Simulation summary

Calculations on BiTe₃Y (R3m) (start: r²SCAN) with GW (G0W0 from r2SCAN) yield a computed VBM–CBM gap of 1.51 eV.